First-principles data

When Mn on the Y site in monoclinic YAl7N8 (space group #8) is calculated with HSE06, the (2+/+) thermodynamic transition level above the valence band edge is 0.74 eV, the (2+/+) thermodynamic transition level below the conduction band edge is 3.79 eV, the (+/0) thermodynamic transition level above the valence band edge is 1.40 eV, the (+/0) thermodynamic transition level below the conduction band edge is 3.13 eV, the (0/-) thermodynamic transition level above the valence band edge is 2.12 eV and the (0/-) thermodynamic transition level below the conduction band edge is 2.41 eV.
We ran HSE06 on C on the O site complexed with C on the O site in alpha-Al2O3 (remark: C_O–C_O(+6) may not be converged; a level of C_O–C_O may be missing) and found that its association energy (C(O)^{3+} + C(O)^{3+} -> (C(O)–C(O))^{6+}, positive if bound) is 0.20 eV.
We ran r2SCAN on Mg on the In site complexed with Mg on the In site in InP and found that its association energy (Mg(In)^{-} + Mg(In)^{-} -> (Mg(In)–Mg(In))^{2-}, positive if bound) is -0.29 eV.
When 9R Cu(01-12) surface (half a plane of Cu termination above Cu and Cu) is calculated with r2SCAN, the surface energy per unit area is 1.75 J m⁻². Experiment gives Cu (Fm-3m) a mean surface energy of 1.78 J/m².